Calculated properties

Crystal, Case, Theory, Remark, Angle between the chain axis and the surface normal [degrees]
"bare tetragonal W2N(001), of the β-Mo2N type", "ordered monolayer of the thiol C10H5F17S (R-SH → RS* + ½ H2, R = 1H,1H,2H,2H-perfluorodecyl), 2.73 molecules per nm², 1 per cell", rev-vdW-DF2, this kind of calculation missed its lab check; such tilts were far too large, 46